Computed values

At the HISS level, the (11-20) surface of SrFeO6I [P312] (7.8 Å film) (remark: not the ground state) shows a largest spin moment on one atom of 3.061 μB.
According to LDA, the (110) facet of Heusler MgNi2Sb (8.6-Å-thick slab) (remark: doubtful) has a density of states within about 0.2 eV of the Fermi level of 0.514 states/eV per atom.
At the PBEsol+DMFT level, neutral interstitial H (H_{i}) in BaSrCaFeO6 [No. 216] (30-atom supercell) shows a largest lasting moment of a d shell in the paramagnet of 2.724 μB and a largest instantaneous moment of a d shell of 3.022 μB.
According to PBEsol, a substitutional Ca impurity at the Y site (CaY) (15-fold site) in Y5AgZn2 [No. 69] (1 in every 20 substituted) has a substitution energy of 0.23 eV.
According to PBEsol, ScPtPd6 [No. 123] has a density of states within about 0.4 eV of the Fermi level of 1.161 states/eV per atom.
According to SevenNet-l3i5 (machine-learned potential), the (100) surface of Ag2CuSnSe4 [I-42m] (5.7 Å film) has a surface energy of 0.39 J/m².
At the MACE-MPA-0 (machine-learned potential) level, Ru4Au5 [No. 139] shows a volume of 16.2 Å³ per atom.
According to TASK, a substitutional Al impurity at the Zn site (AlZn) in Y2Rh2Zn [No. 71] (25% Al-doped) has a density of states within about 0.4 eV of the Fermi level of 0.433 states/eV per atom.
According to HSE06, Pt substituting for Pd (next to 4 Nb and 8 Pd) in ScNbPd6 [P4/mmm] (1 in 24) has a substitution energy of -0.46 eV.
At the HSE06 level, TiPdGe [No. 187] shows a density of states within about 0.2 eV of the Fermi level of 0.251 states/eV per atom and a mean Fermi velocity of 6.236 10⁵ m/s.
According to optB88-vdW, BaSrAg2AsSb [Imm2] has a density of states within about 0.4 eV of the Fermi level of 0.081 states/eV per atom.
According to MACE-MPA-0 (machine-learned potential), Ba9BiAs2O3 [No. 164] has an energy of formation of -1.46 eV per atom.